{"formula": "amorphous In-Zn oxide (In:Zn = 2:1)", "case": "O atom (bonded to 2 In and 2 Zn; 3.21 Å from the defect) at interstitial H (charge +1; as a hydroxyl; nearest metals In at 2.6 Å, In at 2.7 Å, In at 2.7 Å, Zn at 2.8 Å and In at 2.9 Å)", "xc": "r²SCAN", "remark": "not checked against measurements; a learned potential made the glass; includes a lasting rearrangement of the glass; without the cell's charged background, about 0.2 eV higher per unit of positive charge; with the core hole its sign may differ", "initial-state contribution to the O 1s binding energy shift from the average over O atoms in the defect-free film [eV]": -0.17, "initial-state ΔBE(O 1s) vs. the same atom without the defect [eV]": 0.06}
{"formula": "amorphous GaZnO_x (Ga/Zn = 2/1)", "case": "O atom (bonded to 2 Ga and 1 Zn; 2.78 Å from the defect) at an O vacancy holding one H (charge +1; as H on metal; the missing O was bonded to 2 Ga and 1 Zn; nearest metals Ga at 1.7 Å, Zn at 2.0 Å, Ga at 2.5 Å, Zn at 2.9 Å and Ga at 3.1 Å)", "xc": "r²SCAN", "remark": "not checked against measurements; a learned potential made the glass; includes a lasting rearrangement of the glass; without the cell's charged background, about 0.2 eV higher per unit of positive charge; with the core hole its sign may differ", "initial-state contribution to the O 1s binding energy shift from the average over O atoms in the defect-free film [eV]": -0.10, "initial-state ΔBE(O 1s) vs. the same atom without the defect [eV]": 0.00}
{"formula": "amorphous InGaO_x (In/Ga = 2/1)", "case": "O atom (bonded to 1 In and 2 Ga; 2.20 Å from the defect) at interstitial H (charge +1; as a hydroxyl; nearest metals In at 2.6 Å, In at 2.6 Å, In at 2.8 Å, Ga at 2.8 Å and Ga at 3.0 Å)", "xc": "r²SCAN", "remark": "not checked against measurements; a learned potential made the glass; without the cell's charged background, about 0.2 eV higher per unit of positive charge; with the core hole its sign may differ", "initial-state contribution to the O 1s binding energy shift from the average over O atoms in the defect-free film [eV]": -0.17, "initial-state ΔBE(O 1s) vs. the same atom without the defect [eV]": 0.15}
{"formula": "amorphous In-Ga-Zn-O (In:Ga:Zn = 2:3:1)", "case": "O atom (bonded to 2 In and 2 Ga; to 1 In and 2 Ga without the defect; 2.95 Å from the defect) at interstitial H (charge -1; as a hydroxyl; nearest metals In at 2.6 Å, Ga at 2.8 Å, In at 2.9 Å, Ga at 3.0 Å and In at 3.1 Å)", "xc": "r²SCAN", "remark": "not checked against measurements; a learned potential made the glass; metals trap two of the electrons, and in HSE06 such forms are almost never as stable as charge +1; includes a lasting rearrangement of the glass; without the cell's charged background, about 0.2 eV higher per unit of positive charge; with the core hole its sign may differ", "initial-state contribution to the O 1s binding energy shift from the average over O atoms in the defect-free film [eV]": 0.73, "initial-state ΔBE(O 1s) vs. the same atom without the defect [eV]": 0.79}
{"formula": "amorphous InZnO_x (In/Zn = 1/2)", "case": "O atom (bonded to 4 Zn; 3.82 Å from the defect) at an O vacancy with one H 2.5 Å away (charge -1; as H on metal; the missing O was bonded to 1 In and 3 Zn; the metals nearest to the vacant site are In at 1.6 Å, Zn at 1.8 Å, Zn at 1.8 Å, Zn at 2.1 Å and In at 3.4 Å)", "xc": "r²SCAN", "remark": "not checked against measurements; a learned potential made the glass; it may ionize in a larger cell; metals trap two of the electrons, and in HSE06 such forms are almost never as stable as charge +1; without the cell's charged background, about 0.2 eV higher per unit of positive charge; with the core hole its sign may differ", "initial-state contribution to the O 1s binding energy shift from the average over O atoms in the defect-free film [eV]": 0.30, "initial-state ΔBE(O 1s) vs. the same atom without the defect [eV]": -0.10}
{"formula": "amorphous InGaO_x (In/Ga = 1/5)", "case": "O atom (bonded to 1 In and 2 Ga; 2.83 Å from the defect) at an O vacancy with one H 3.2 Å away (charge -1; as H on metal; the missing O was bonded to 3 Ga; the metals nearest to the vacant site are Ga at 1.6 Å, In at 1.8 Å, Ga at 2.1 Å, Ga at 3.1 Å and Ga at 3.4 Å)", "xc": "r²SCAN", "remark": "not checked against measurements; a learned potential made the glass; metals trap two of the electrons, and in HSE06 such forms are almost never as stable as charge +1; without the cell's charged background, about 0.2 eV higher per unit of positive charge; with the core hole its sign may differ", "initial-state contribution to the O 1s binding energy shift from the average over O atoms in the defect-free film [eV]": -0.92, "initial-state ΔBE(O 1s) vs. the same atom without the defect [eV]": -0.85}
{"formula": "amorphous In-Ga-Zn-O (In:Ga:Zn = 5:1:6)", "case": "O atom (bonded to 3 In and 1 Zn; to 3 In without the defect; 2.72 Å from the defect) at an O vacancy with one H 2.5 Å away (charge -1; as H on metal; the missing O was bonded to 3 In; the metals nearest to the vacant site are In at 1.9 Å, In at 2.2 Å, In at 2.4 Å, In at 2.5 Å and Ga at 3.6 Å)", "xc": "r²SCAN", "remark": "not checked against measurements; a learned potential made the glass; it may ionize in a larger cell; metals trap two of the electrons, and in HSE06 such forms are almost never as stable as charge +1; includes a lasting rearrangement of the glass; without the cell's charged background, about 0.2 eV higher per unit of positive charge; with the core hole its sign may differ", "initial-state contribution to the O 1s binding energy shift from the average over O atoms in the defect-free film [eV]": -0.53, "initial-state ΔBE(O 1s) vs. the same atom without the defect [eV]": -0.19}
{"formula": "amorphous GaZnO_x (Ga/Zn = 1/1)", "case": "O atom (bonded to 1 Ga and 2 Zn; 3.76 Å from the defect) at interstitial H (charge -1; as H on metal; nearest metals Zn at 1.7 Å, Ga at 1.8 Å, Zn at 3.1 Å, Zn at 3.2 Å and Ga at 3.2 Å)", "xc": "r²SCAN", "remark": "not checked against measurements; a learned potential made the glass; usually not the lowest form at this charge; without the cell's charged background, about 0.2 eV higher per unit of positive charge; with the core hole its sign may differ", "initial-state contribution to the O 1s binding energy shift from the average over O atoms in the defect-free film [eV]": -0.27, "initial-state ΔBE(O 1s) vs. the same atom without the defect [eV]": -0.01}
{"formula": "amorphous In-Ga-Zn-O (In:Ga:Zn = 3:2:1)", "case": "O atom (bonded to 3 In and 1 Ga; 2.76 Å from the defect) at interstitial H (charge -1; as a hydroxyl; nearest metals Zn at 2.4 Å, Ga at 2.4 Å, Ga at 2.5 Å, Ga at 2.7 Å and In at 2.9 Å)", "xc": "r²SCAN", "remark": "not checked against measurements; a learned potential made the glass; metals trap two of the electrons, and in HSE06 such forms are almost never as stable as charge +1; includes a lasting rearrangement of the glass; without the cell's charged background, about 0.2 eV higher per unit of positive charge; with the core hole its sign may differ", "initial-state contribution to the O 1s binding energy shift from the average over O atoms in the defect-free film [eV]": 0.17, "initial-state ΔBE(O 1s) vs. the same atom without the defect [eV]": 0.25}
{"formula": "amorphous In-Ga-Zn oxide (In:Ga:Zn = 1:2:1)", "case": "O atom (bonded to 1 In and 2 Ga; 2.82 Å from the defect) at an O vacancy (charge +2; the missing O was bonded to 1 In, 1 Ga and 1 Zn; nearest metals Ga at 1.9 Å, Zn at 2.1 Å, In at 3.0 Å, In at 3.1 Å and In at 3.4 Å)", "xc": "r²SCAN", "remark": "not checked against measurements; a learned potential made the glass; the structure isn't a minimum in HSE06; includes a lasting rearrangement of the glass; without the cell's charged background, about 0.2 eV higher per unit of positive charge; with the core hole its sign may differ", "initial-state contribution to the O 1s binding energy shift from the average over O atoms in the defect-free film [eV]": 0.73, "initial-state ΔBE(O 1s) vs. the same atom without the defect [eV]": 0.42}
{"formula": "amorphous InGaZnO4 (cooled at 3 K/ps)", "case": "O atom (bonded to 1 In, 1 Ga and 2 Zn; to 2 In, 1 Ga and 1 Zn without the defect; 3.65 Å from the defect) at an O vacancy (charge +2; the missing O was bonded to 2 In and 1 Ga; nearest metals In at 2.0 Å, Ga at 2.1 Å, Ga at 2.5 Å, In at 2.7 Å and Ga at 3.3 Å)", "xc": "r²SCAN", "remark": "not checked against measurements; a learned potential made the glass; without the cell's charged background, about 0.2 eV higher per unit of positive charge; with the core hole its sign may differ", "initial-state contribution to the O 1s binding energy shift from the average over O atoms in the defect-free film [eV]": 0.09, "initial-state ΔBE(O 1s) vs. the same atom without the defect [eV]": -0.07}
{"formula": "amorphous In-Ga-Zn-O (In:Ga:Zn = 2:1:2)", "case": "O atom (bonded to 1 Ga and 2 Zn; to 1 In, 1 Ga and 2 Zn without the defect; 2.99 Å from the defect) at an O vacancy holding one H (charge +1; as H on metal; the missing O was bonded to 3 In and 1 Zn; nearest metals In at 1.8 Å, Zn at 2.0 Å, In at 2.2 Å, Ga at 3.5 Å and Zn at 3.7 Å)", "xc": "r²SCAN", "remark": "not checked against measurements; a learned potential made the glass; includes a lasting rearrangement of the glass; without the cell's charged background, about 0.2 eV higher per unit of positive charge; with the core hole its sign may differ", "initial-state contribution to the O 1s binding energy shift from the average over O atoms in the defect-free film [eV]": 0.09, "initial-state ΔBE(O 1s) vs. the same atom without the defect [eV]": -0.34}
{"formula": "amorphous In-Zn oxide (In:Zn = 1:3)", "case": "O atom (bonded to 2 In and 2 Zn; 3.85 Å from the defect) at an O vacancy (charge +2; the missing O was bonded to 3 In and 1 Zn; nearest metals In at 2.0 Å, Zn at 2.3 Å, In at 2.4 Å, In at 2.7 Å and In at 3.5 Å)", "xc": "r²SCAN", "remark": "not checked against measurements; a learned potential made the glass; includes a lasting rearrangement of the glass; without the cell's charged background, about 0.2 eV higher per unit of positive charge; with the core hole its sign may differ", "initial-state contribution to the O 1s binding energy shift from the average over O atoms in the defect-free film [eV]": 0.09, "initial-state ΔBE(O 1s) vs. the same atom without the defect [eV]": -0.07}
{"formula": "amorphous InZnO_x (In/Zn = 5/1)", "case": "O atom (neighbours Zn at 2.04 Å (which has 4 O), In at 2.07 Å (5 O), In at 2.16 Å (6 O), In at 2.52 Å (6 O); 2.38 Å from the defect) at an O vacancy (charge +2; the missing O was bonded to 4 In; nearest metals In at 2.4 Å, In at 2.4 Å, In at 2.5 Å, In at 2.6 Å and Zn at 3.7 Å)", "xc": "r²SCAN", "remark": "not checked against measurements; a learned potential made the glass; without the cell's charged background, about 0.2 eV higher per unit of positive charge; with the core hole its sign may differ", "initial-state contribution to the O 1s binding energy shift from the average over O atoms in the defect-free film [eV]": 0.15, "initial-state ΔBE(O 1s) vs. the same atom without the defect [eV]": 0.91}
{"formula": "amorphous In-Ga-Zn oxide (In:Ga:Zn = 2:1:3)", "case": "O atom (bonded to 2 In and 2 Zn; 3.37 Å from the defect) at an O vacancy holding two H (charge 0; as two H on metals; the missing O was bonded to 4 In; nearest metals In at 2.2 Å, In at 2.3 Å, In at 2.4 Å, In at 2.8 Å and Zn at 3.0 Å)", "xc": "r²SCAN", "remark": "not checked against measurements; a learned potential made the glass; with the core hole its sign may differ", "initial-state contribution to the O 1s binding energy shift from the average over O atoms in the defect-free film [eV]": -0.01, "initial-state ΔBE(O 1s) vs. the same atom without the defect [eV]": 0.19}
{"formula": "amorphous GaZnO_x (Ga/Zn = 5/1)", "case": "O atom (bonded to 3 Ga; 3.45 Å from the defect) at an O vacancy (charge 0; the missing O was bonded to 3 Ga; nearest metals Ga at 1.5 Å, Ga at 1.6 Å, Ga at 2.3 Å, Ga at 3.4 Å and Ga at 3.4 Å)", "xc": "r²SCAN", "remark": "not checked against measurements; a learned potential made the glass; with the core hole its sign may differ", "initial-state contribution to the O 1s binding energy shift from the average over O atoms in the defect-free film [eV]": -0.60, "initial-state ΔBE(O 1s) vs. the same atom without the defect [eV]": -0.02}